Computed values

## Na2Eu2Ir in P-3m1
r2SCAN+rVV10 results
remark: the magnetic order is undecided
magnetic moment per atom: 0.00 μB/atom

## MgSn2O5 in Cmcm, orthorhombic
r2SCAN+rVV10 results
magnetic moment per atom: 0.00 μB/atom

## Cs2NiF6 (cesium hexafluoronickelate(IV)) in Fm-3m, cubic
r²SCAN results
magnetic moment per atom: 0.00 μB/atom

## AlRh3V4O16 in C2/m
r²SCAN results
magnetic moment per atom: 0.00 μB/atom